| crystal | space group | theory | remark | net spin moment [μ_B/atom] | expt. |
|---|---|---|---|---|---|
| gamma-SnF2 | P41212 | HSE06+D3 | - | 0.0 | - |
| MnSn | P4/mmm | DFT (r2SCAN) | - | 0.0 | - |
| Mn<sub>2</sub>CrF<sub>6</sub> | P2<sub>1</sub> | r2SCAN+rVV10 | - | 0.0 | - |
| Zr<sub>3</sub>Co<sub>3</sub>Ga<sub>3</sub>H<sub>2</sub> | P-62m | DFT (r2SCAN) | - | 0.1 | - |
| RbAuTe | Pnma | r2SCAN+rVV10 | - | 0.0 | - |
| NiPtTe<sub>2</sub> | R3m | DFT (r2SCAN) | - | 0.0 | - |
| Y<sub>5</sub>Mg<sub>9</sub>Ga<sub>4</sub> | Amm2 | DFT (r2SCAN) | - | 0.0 | - |
| BaLaDyMgSe2S3 | Cmc21 | DFT (PBE) | 4f moments left out | 0.0 | - |
| CrAcO<sub>3</sub> | Pm-3m | r2SCAN+U | - | 0.0 | - |
| chromium arsenide | P6<sub>3</sub>/mmc | DFT (PBE) | - | 0.0 | CrAs (zincblende, F-43m): saturation moment per atom 1.5 μB (film, 300 K, epitaxial on GaAs(001), field in plane, SQUID magnetometry) |
| PTeO4F | Cc | DFT (r2SCAN) | - | 0.0 | - |
| stibioclaudetite (SbAsO3) | P21/c | r2SCAN+rVV10 | - | 0.0 | - |
| Rb<sub>2</sub>AgFeF<sub>6</sub> | Fm-3m | DFT (PBE) | - | 0.0 | - |
| PtSi<sub>2</sub>O<sub>6</sub> | P4<sub>2</sub>/mnm | r2SCAN+rVV10 | - | 0.0 | - |
| BaCa<sub>2</sub>Cd<sub>4</sub>Zn<sub>2</sub> | Imma | DFT (r2SCAN) | - | 0.0 | - |
| BaMgAsH | P63mc | DFT (r2SCAN) | - | 0.0 | - |
| NSOF<sub>5</sub> | P-1 | r2SCAN+D4 | - | 0.0 | - |
| AgPd<sub>3</sub>O<sub>4</sub> | Pm-3n | DFT (PBEsol) | - | 0.0 | - |
| Ca<sub>3</sub>MnS<sub>4</sub> | R-3m | DFT (r2SCAN) | - | 0.0 | - |
| USbS | P4/nmm | r2SCAN+rVV10 | the magnetic order is undecided | 0.9 | - |
| Ra<sub>3</sub>(O<sub>2</sub>)F<sub>4</sub> | P2<sub>1</sub>/c | r2SCAN+rVV10 | - | 0.0 | - |
| VIrBe2 | F-43m | DFT (r2SCAN) | - | 0.0 | - |
| NaNiAs | P4/nmm | r2SCAN+rVV10 | - | 0.0 | - |
| Na<sub>2</sub>CdGeSe<sub>4</sub> | I-4 | r2SCAN+rVV10 | - | 0.0 | - |
| CaU<sub>2</sub>O<sub>6</sub> | P-3m1 | DFT (r2SCAN) | the magnetic order is undecided | 0.2 | - |
| Co<sub>5</sub>Ga<sub>3</sub> | Pbam | DFT (r2SCAN) | the magnetic order is undecided | 0.9 | - |
| Gd<sub>2</sub>CBr | R-3m | r2SCAN+rVV10 | - | 3.7 | - |
| BaHfI6 | P312 | HSE06+D3 | - | 0.0 | - |
| NaAuCO3 | Pnma | DFT (r2SCAN) | - | 0.0 | - |
| Ta<sub>2</sub>VCo | Fm-3m | DFT (r2SCAN) | - | 0.0 | - |
| Be3P2 | Ia-3 | DFT (r2SCAN) | - | 0.0 | - |
| CoPt<sub>2</sub> | Immm | DFT (r2SCAN) | - | 0.9 | - |